Computed values

crystal, symmetry, case, functional, remark, result
bare W(110), -, "reaction EtSH → C2H5S* + H* (by C-H scission; EtSH = ethanethiol), 1.13 nm² cell", r²SCAN+rVV10, -, Bader charge of the reacting W atom at the transition state 0.26 e; Bader charge of the reacting C atom at the transition state -0.21 e; Bader charge of the reacting H atom at the transition state -0.16 e
Cu self-diffusion along the coincidence interface of Cu(111) with W(110), -, "matched at 10:8 surface cells, rotated by 5.3°, W strained by -0.3% and -2.3%", DFT (PBEsol), the same calculation in r2SCAN missed its lab check; an idealized interface, activation energy including any defect formation (along [-101]) 1.95 eV; activation energy including any defect formation (along [1-21]) 1.83 eV; activation energy in the easiest direction minus the bulk's -0.24 eV
antimonselite (Sb2Se3), -, "substitutional In impurity at the Sb site, on the 4c site with 5 Se neighbours at a mean 2.84 Å", DD-RSH-CAM, a further charge may be stable; a charge may not be stable, highest stable charge 0.00 e
fluorinated (-111) surface of monoclinic HfO2 with 18.3 F atoms per nm², -, "C atom (bonded to H, N and C; one of 2 alike) of intact adsorbed pyridine, coverage 0.76 per nm²", r²SCAN on r²SCAN+rVV10 geometries, "the surface is metastable, as it has a lower form; a bond of the surface opens", "Bader charge of C (ground state) 0.54 e; Bader charge of C (with the core hole, counting its charge) -0.69 e; adsorbate's gain of Bader electrons with the core hole (which overstates the charge transfer) 0.12"
gas-phase fragmentation reaction [MoF3(NH2)]⁺ → [NH2]⁺ + MoF3, -, -, ωB97M-V//ωB97X-D3(BJ), not checked against measurements, dissociation energy at 0 K 5.75 eV
gaseous Ga(O2CH)3, -, name: tris(formato)gallium, ωB97M-V//ωB97X-D3(BJ), not checked against measurements, vertical ionization energy 11.61 eV; adiabatic ionization energy (the cation is rearranged) 10.27 eV; adiabatic electron affinity (the anion is rearranged) 0.95 eV; anion vertical detachment energy (the anion is rearranged) 3.62 eV
In2O3 (Ia-3) with Ti on 6.25% of the In sites (1.9×10²¹ cm⁻³), -, "periodic array of neutral dopants, site beside 6 O, at the undoped r2SCAN lattice, site symmetry 2, no spin-orbit coupling", LAK on r²SCAN geometries, "not checked against measurements; another form is close in energy, and other methods may prefer it", shift of the valence band edge on doping (aligned at the host's cores) -0.059 eV; spectral weight kept by the valence band edge 86 %; share of the valence band edge on Ti 0.1 %; shift of the conduction band edge on doping (aligned at the host's cores) 0.111 eV; spectral weight kept by the conduction band edge 96 %; share of the conduction band edge on Ti 1.1 %
low-density amorphous InGaZnO4 (4.75 g/cm³), -, "In atom (neighbours O at 2.03, 2.12 and 2.17 Å; H at 1.71 Å; nearest metal Zn at 3.03 Å; 1.71 Å from the defect) at an O vacancy holding two H (charge 0; as two H on metals; the missing O was bonded to 2 In and 1 Zn; nearest metals In at 2.1 Å, In at 2.5 Å, Zn at 2.5 Å, Zn at 2.6 Å and Zn at 3.7 Å)", HSE06 ΔSCF on r²SCAN geometries, not checked against measurements; a learned potential made the glass, core-level In 3d binding-energy shift (relative to its element's mean in the defect-free film) 0.23 eV
"Ir(111), with a quarter layer of O in fcc hollows (2×2)", -, "C atom (bonded to 3 H and N; C-N 1.45 Å; one of 2 alike) of intact adsorbed Ta(NMe2)5, coverage 0.98 per nm²", PBEsol ΔSCF on r²SCAN+rVV10 geometries, "not checked against measurements; at best metastable, as a reacted form is lower", "core-level C 1s binding-energy shift (relative to C bonded to 3 H and N in gaseous Ta(NMe2)5, after adding the adsorbate-free surface's work function) -0.01 eV"
Cu2O(100) with 5.6 bridging OH/nm² (model of native copper oxide), -, "H2O adsorbed on a full inhibitor layer of aniline (bound by aniline + OH* → C6H6N* + H2O; 4.2 per nm²), 1.43 nm² cell, gas at 10 Pa", transition-state theory on HSE06-D3(BJ)//r²SCAN+rVV10, r2SCAN+rVV10 missed its lab check on layers' densities and losses, "log10 of the equilibrium fractional coverage by the intact molecule, ignoring reactions (250 °C) -9.0"
hexagonal GaN, -, "substitutional Si impurity at the N site, net spin 0 μB at charge +3 and 1 μB at charge +2", r²SCAN + one-dimensional multiphonon theory with HSE06 coupling, "it has rearranged away from the named sites; one charge is never the lowest (negative U); the same atoms are lower as another defect; the repulsion is overstated; such values missed their lab check badly, and real capture can be far faster", direct multiphonon capture cross-section at 300 K (hole capture at charge +2) 4.5e-20 cm²
"the aqueous conversion of [Al(C3H3O4)(H2O)4]²⁺ (octahedral, singlet, ligand bound by 2 carboxyl O, protonated at carboxyl O) to [Al(C3H3O4)(H2O)5]²⁺ (octahedral, singlet, ligand bound by 1 carboxyl O, protonated at carboxyl O)", -, "balanced by liquid water; ligand, in any protonation state: malonate", ωB97M-V/SMD//B3LYP-D4 with no outer waters, not checked against measurements, standard Gibbs energy change at 25 °C -2.9 kJ/mol
*CH2C(O)CHC(CH2)O → *CH2C(O)CHC(CH)O + *H over Ru(10-11), -, -, rev-vdW-DF2, this method missed its lab check, activation barrier from the adsorbed reactant 0.85 eV
"fluorinated α-Al2O3(0001), with 15.3 bridging F per nm²", -, "etch step *AlF3 + HCl(g) → *AlF3-Cl + H (on 1 O) (HCl splitting its H-Cl bond), 1.37 nm² cell", r²SCAN+rVV10, not checked against measurements; a surface atom is also pulled from its site; the reacting atom has left the lattice, reaction energy (from the separated reactants to the product) 0.51 eV
α-cristobalite SiO2(101) with 4.9 ≡Si-OH per nm² (one OH per surface Si bearing it), -, "etch step (*O)2(*S)SiF + HCl(g) → (*O)(*S)SiClF + *OH (HCl breaking the Si-O back bond; S in place of one of the site's O neighbours), 1.63 nm² cell", transition-state theory on rev-vdW-DF2//r²SCAN+rVV10, r2SCAN+rVV10 missed its lab check on barriers, "log10 of the rate of crossing the barrier in s⁻¹ (from the gas at 1 Torr, per free site, 25 °C) -18.1; log10 of the rate of crossing the barrier in s⁻¹ (from the gas at 1 Torr, per free site, 250 °C) -9.3; log10 of the rate of crossing the barrier in s⁻¹ (from the gas at 1 Torr, per free site, 600 °C) -4.6; log10 of the rate constant of crossing the barrier in s⁻¹ (from the adsorbed state, 25 °C) -12.8; log10 of the rate constant of crossing the barrier in s⁻¹ (from the adsorbed state, 250 °C) -2.1; log10 of the rate constant of crossing the barrier in s⁻¹ (from the adsorbed state, 600 °C) 3.6"
polar o-HfO2 with 3.12% of the cations replaced by Sr and 1.56% of the O sites left vacant as compensation, -, "stress-free, one quasi-random Hf31SrO63 cell, uniform polarization reversal with oxygen crossing the cation planes, through Pbcm", r²SCAN+rVV10, -, volume per cation site (at the transition state) 32.62 Å³; calculated band gap (at the transition state) 3.9 eV
AlN, P63mc, "Si on N's site at the I2 stacking fault on (0001), charge -1", HSE06 on r²SCAN geometries, not checked against measurements, "segregation energy (on the site nearest the fault plane, negative if bound, from the side of the polar fault on which the guest's energy is lower) -0.057 eV; segregation energy (on the lowest site near the fault, negative if bound, from the side of the polar fault on which the guest's energy is lower) -0.199 eV"
wurtzite-structure AlN containing 8.33 at.% zinc and 8.33 at.% silicon relative to total cations, -, "(0001) film at -1% biaxial strain, one quasi-random Al40Zn4Si4N48 cell, single domain", DFT-LDA, the same calculation in r2SCAN+rVV10 missed its lab check, "piezoelectric constant d33,f of a clamped film (along its normal) 3.41 pm/V"
polar o-Hf0.5Zr0.5O2 with 3.12% of the cations replaced by Mg and 1.56% of the O sites left vacant as compensation, -, "(001) film at -2% biaxial strain, one quasi-random Zr16Hf15MgO63 cell, uniform polarization reversal through the tetragonal structure", DFT-LDA, the same calculation in r2SCAN+rVV10 missed its lab check; real films switch at far lower fields, intrinsic coercive field from the path's steepest slope (forward) 10.3 MV/cm; intrinsic coercive field from the path's steepest slope (backward) 9.4 MV/cm
tetragonal (P42/nmc) Hf0.5Zr0.5O2 with Sr on 3.12% of the cation sites and compensating vacancies on 1.56% of the O sites, -, "stress-free, one quasi-random Zr16Hf15SrO63 cell", r²SCAN+rVV10, "the tetragonal cell is distorted, and is tetragonal only on average; the atoms moved further after the cell was relaxed, which leaves some stress", effective coordination number of Sr 7.0; mean bond length of Sr 2.471 Å; effective coordination number of Hf 6.5; mean bond length of Hf 2.124 Å; effective coordination number of Zr 6.6; mean bond length of Zr 2.146 Å
gas-phase reaction Al(C2H5)2(CH3) → AlH(C2H5)(CH3) + C2H4, -, -, optB88-vdW//PBE0-D3(BJ), the same calculation in ωB97M-V missed its lab check, reaction enthalpy at 298 K 110.4 kJ/mol
adsorbate-free Cu (111) facet, -, "surface Cu atom (bonded to 9 Cu, and to O of the adsorbate; 0.1 Å above the adsorbate-free surface's top heavy atom) beside intact adsorbed MeSO3H, coverage 1.14 per nm²", PBEsol ΔSCF on r²SCAN+rVV10 geometries, "its lab check passed, but had no case like this", "core-level Cu 2p3/2 binding energy (from the Fermi level, calibrated to one measured line) 932.42 eV; core-level Cu 2p3/2 binding-energy shift (relative to the substrate's own line) -0.39 eV"
Ca-doped wurtzite Al0.75Sc0.25N with 6.25% cation substitution and compensating N vacancies on 2.08% of N sites, -, "stress-free, one quasi-random Al33Sc12Ca3N47 cell", HSE06 hybrid DFT, the same calculation in r2SCAN+rVV10 missed its lab check, optical permittivity perpendicular to c 4.69; optical permittivity along c 4.91
TS for inward diffusion of C at Pd(100), -, "1.6 C atoms/nm², between its most stable site on the surface and that up to 2.15 Å deep", rev-vdW-DF2, -, vibrational frequency of C in the fixed host (lower of two modes across the path) 494 cm⁻¹; vibrational frequency of C in the fixed host (higher of two modes across the path) 747 cm⁻¹
wz-AlN with a cation-site B concentration of 8.33%, -, "(0001) film at 0% biaxial strain, one quasi-random Al44B4N48 cell, lowest unconstrained path found for polarization reversal in 48 formula units", HSE06 on r²SCAN+rVV10 geometries, not checked against measurements, switching barrier 82.4 meV per formula unit
Al, Fm-3m, "O-S pair (interstitial O and S off-centre on a vacant Al site), 108-site supercell, 2.94 Å apart, sharing 1 host neighbour, O beside 4 Al, S beside 3 Al", RPBE on rescaled r²SCAN geometries, "not checked against measurements; takes r2SCAN's k-mesh correction, which is too large for this functional; may include binding to the vacancy beside S", binding energy (positive if they attract) 0.218 eV
electron-impact ion-pair formation of Y⁺ and F⁻ from gas-phase YF, -, -, PBE0-D3(BJ)//ωB97X-D3(BJ), not checked against measurements; a ground state's spin is unsure, thermochemical threshold energy at 0 K 9.72 eV
lone Br atom on a substrate-free monolayer of hexagonal BN with one vacant B site, -, where it lands, r²SCAN+rVV10, -, distance from the sheet's mid-plane 2.06 Å; Bader charge of Br 0.16 e; magnetic moment in the PAW sphere of Br 0.00 μB; shortest distance from the guest Br to the sheet's N 1.88 Å; largest displacement of an atom of the sheet 0.80 Å; net spin moment 0.00 μB
isolated neutral Ge–Ta atom pair, -, "lowest electronic state found, spin-unrestricted", scalar-relativistic r²SCAN, -, net number of unpaired spins (0.35 Å apart) 1; net number of unpaired spins (0.4 Å apart) 1; net number of unpaired spins (0.45 Å apart) 1; net number of unpaired spins (0.5 Å apart) 1; net number of unpaired spins (0.6 Å apart) 1; net number of unpaired spins (0.7 Å apart) 1
the gas-phase reaction HfF4(py) → HfF4 + pyridine, -, py: pyridine, PBE0-D3(BJ), not checked against measurements, bond dissociation enthalpy at 298 K 102.7 kJ/mol; reaction entropy at 298 K and 1 bar 146 J/(mol K)
Si3N4 on the polar faces of Al0.25Ga0.75N, -, N atom (bonded to 3 Si at 1.73 to 1.80 Å; 1.8 Å from the defect's centre; 1.7 Å into the amorphous Si3N4 from the interface at the N face (000-1) of Al0.25Ga0.75N) at a Si dangling bond (backed by three N) (charge +1; 0.6 Å into the amorphous Si3N4 from the interface at the N face (000-1) of Al0.25Ga0.75N) in a stack, PBEsol ΔSCF on HSE06 geometries, atoms' shifts narrowly missed their lab check; one small model of the interface, core-level N 1s binding-energy shift (relative to the same atom without the defect) 0.57 eV; initial-state part of the N 1s shift (relative to the same atom without the defect) 0.57 eV; final-state (screening) part of the N 1s shift (relative to the same atom without the defect) 0.00 eV
gas-phase dissociative electron attachment e⁻ + AlMe3(NMe3) → AlMe3⁻ + NMe3, -, -, B2GP-PLYP-D3(BJ)//ωB97X-D3(BJ), not checked against measurements, thermochemical threshold energy at 0 K 1.31 eV